## a-HfO2 (6.7 OH/nm²), reaction O-H* + Hf(MeCp)2Me(OMe) → O-Hf(MeCp)2Me* + MeOH (Hf(MeCp)2Me(OMe) = methoxo(methyl)bis(methylcyclopentadienyl)hafnium) at a full inhibitor layer of butylphosphonic acid (bound by BuPO3H2 + OH* → PC4H10O3* + H2O; 3.3 per nm²), less one molecule per cell,, 1.19 nm² cell, gas at 10 Pa
transition-state theory on ωB97M-V//r²SCAN+rVV10 results
remark: not checked against measurements; from a constrained structure, not a true saddle; one patch of a glass that a learned potential made; with estimated vibrations
base-10 logarithm of the unimolecular rate constant from the adsorbed state in s⁻¹ at 250 °C: 1.2

## clean (110) facet of W, reaction [C5H7O2]* + Mo(NMe2)4 → NMe2* + [C5H7O2]Mo(NMe2)3* (Mo(NMe2)4 = tetrakis(dimethylamido)molybdenum) at a full inhibitor layer of acetylacetone (enol) (bound by Hacac → C5H7O2* + ½ H2; 2.7 per nm²), 1.48 nm² cell, gas at 10 Pa
transition-state theory on optB88-vdW//r²SCAN+rVV10 results
remark: not checked against measurements; from a constrained structure, not a true saddle; with estimated vibrations
base-10 logarithm of the unimolecular rate constant from the adsorbed state in s⁻¹ at 250 °C: -34.2

## Si(100)-(2×1), with one H on each dimer atom, reaction Si-H* + SiMe3(NMe2) → Si-NMe2* + SiHMe3 (SiMe3(NMe2) = (dimethylamino)trimethylsilane), 1.18 nm² cell, gas at 10 Pa
transition-state theory on HSE06-D3(BJ)//r²SCAN+rVV10 results
remark: r2SCAN+rVV10 missed its lab check on sticking probabilities; with estimated vibrations
base-10 logarithm of the unimolecular rate constant from the adsorbed state in s⁻¹ at 250 °C: -2.9

## F-terminated amorphous SiO2 (4.1 F nm⁻²), reaction HfCl4 → HfCl3* + Cl* (opening one of the surface's Si-O bonds), 1.45 nm² cell, gas at 10 Pa
transition-state theory on ωB97M-V//r²SCAN+rVV10 results
remark: r2SCAN+rVV10 missed its lab check on sticking probabilities; one patch of a glass that a learned potential made; the slab has a lower form; with estimated vibrations
base-10 logarithm of the unimolecular rate constant from the adsorbed state in s⁻¹ at 250 °C: 0.8

## amorphous Si3N4 with 4.3 NH2 and 4.3 NH per nm², reaction RuCpEt(CO)2 → Ru(C5H5)Et(CO)* + CO (RuCpEt(CO)2 = dicarbonyl(cyclopentadienyl)(ethyl)ruthenium) at a full inhibitor layer of acetylacetone (enol) (bound by Hacac + NH2* → C5H7O2* + NH3; 3.4 per nm²), 1.16 nm² cell, gas at 10 Pa
transition-state theory on HSE06-D3(BJ)//r²SCAN+rVV10 results
remark: not checked against measurements; a structure isn't fully relaxed; from a constrained structure, not a true saddle; its edge-sharing tetrahedra may be unusually reactive; one patch of a glass that a learned potential made; the slab has a lower form; with estimated vibrations
base-10 logarithm of the unimolecular rate constant from the adsorbed state in s⁻¹ at 250 °C: -60.7

## clean (111) facet of Cu, reaction BuNH2 → C4H10N* + H* (by N-H scission; BuNH2 = butylamine), 0.88 nm² cell, gas at 10 Pa
transition-state theory on rev-vdW-DF2//r²SCAN+rVV10 results
remark: this method missed its lab check on sticking probabilities
base-10 logarithm of the unimolecular rate constant from the adsorbed state in s⁻¹ at 250 °C: -0.3

## clean (110) facet of Mo, reaction MoO2Cl2 → MoO2Cl* + Cl* at a full inhibitor layer of trichloro(propyl)silane (bound by Si(nPr)Cl3 → SiC3H7* + 3 Cl*; 2.0 per nm²), 1.54 nm² cell, gas at 10 Pa
transition-state theory on optB88-vdW//r²SCAN+rVV10 results
remark: not checked against measurements; from a constrained structure, not a true saddle; the inhibitors move aside, over an unknown barrier; the top may be a constrained point on the way into the layer; with estimated vibrations
base-10 logarithm of the unimolecular rate constant from the adsorbed state in s⁻¹ at 400 °C: 12.2

## clean (0001) facet of Ru, reaction HfCp(NMe2)3 → C11H22HfN3* + H* (by C-H scission; HfCp(NMe2)3 = (cyclopentadienyl)tris(dimethylamido)hafnium) at a full inhibitor layer of acetylacetone (enol) (bound by Hacac → C5H7O2* + ½ H2; 2.5 per nm²), 1.57 nm² cell, gas at 10 Pa
transition-state theory on optB88-vdW//r²SCAN+rVV10 results
remark: not checked against measurements; the inhibitors move aside, over an unknown barrier; with estimated vibrations
base-10 logarithm of the unimolecular rate constant from the adsorbed state in s⁻¹ at 250 °C: -2.8

## a-Al2O3 (7.2 OH/nm²), reaction O-H* + Mo(NtBu)2(NMe2)2 → O-Mo(NtBu)2(NMe2)* + HNMe2 (Mo(NtBu)2(NMe2)2 = bis(tert-butylimido)bis(dimethylamido)molybdenum) at a full inhibitor layer of aniline (bound by aniline + OH* → C6H6N* + H2O; 4.5 per nm²), less one molecule per cell,, 1.11 nm² cell, gas at 10 Pa
transition-state theory on HSE06-D3(BJ)//r²SCAN+rVV10 results
remark: not checked against measurements; crowded by its periodic images; from a constrained structure, not a true saddle; one patch of a glass that a learned potential made; the slab has a lower form; with estimated vibrations
base-10 logarithm of the unimolecular rate constant from the adsorbed state in s⁻¹ at 250 °C: -53.1

## pristine TiN(100), reaction Ru(chd)(CO)3 → C9H7O3Ru* + H* (by C-H scission, on the surface's metal atoms; Ru(chd)(CO)3 = tricarbonyl(1,3-cyclohexadiene)ruthenium) at a full inhibitor layer of acetylacetone (enol) (bound by Hacac → C5H7O2* + ½ H2; 3.4 per nm²), 1.78 nm² cell, gas at 10 Pa
transition-state theory on optB88-vdW//r²SCAN+rVV10 results
remark: not checked against measurements; from a constrained structure, not a true saddle; its electronic state is in doubt; with estimated vibrations
base-10 logarithm of the unimolecular rate constant from the adsorbed state in s⁻¹ at 250 °C: -36.8

## Cu native-oxide surrogate, Cu2O(100) with 5.6 bridging OH per square nanometer, reaction [C2H3O2]* + MoCl5 → Cl* + [C2H3O2]MoCl4* at a full inhibitor layer of acetic acid (bound by AcOH + OH* → C2H3O2* + H2O; 5.6 per nm²), less one molecule per cell,, 1.43 nm² cell, gas at 10 Pa
transition-state theory on optB88-vdW//r²SCAN+rVV10 results
remark: not checked against measurements; from a constrained structure, not a true saddle; the constraint may raise the top; with estimated vibrations
base-10 logarithm of the unimolecular rate constant from the adsorbed state in s⁻¹ at 400 °C: 9.7

## clean (0001) facet of Co, reaction MoO2Cl2 → MoO2Cl* + Cl* at a full inhibitor layer of aniline (bound by aniline → C6H6N* + ½ H2; 2.0 per nm²), less one molecule per cell,, 1.47 nm² cell, gas at 10 Pa
transition-state theory on rev-vdW-DF2//r²SCAN+rVV10 results
remark: not checked against measurements; from a constrained structure, not a true saddle; with estimated vibrations
base-10 logarithm of the unimolecular rate constant from the adsorbed state in s⁻¹ at 400 °C: 10.6